DFT results

r2SCAN+rVV10 gives monoclinic BaS$_{2}$Sn [P2$_{1}$/c] a frequency of the lowest Γ-point optical mode of 24 cm⁻¹ and a maximum phonon frequency ω$_{max}$ at Γ (with NAC) of 308 cm⁻¹.

r2SCANh predicts that rhombohedral H$_{6}$InLa [R$\bar{3}$] has a calculated E$_{gap}$ of 2.73 eV.

DFT-r2SCAN gives hexagonal BH$_{4}$Li [P6$_{3}$mc] a calculated E$_{gap}$ of 7.00 eV.

DFT-PBEsol gives trigonal C$_{2}$Mo$_{2}$Ti [P$\bar{3}$m1] a net magnetic moment μ of 0.00 Bohr magnetons per atom.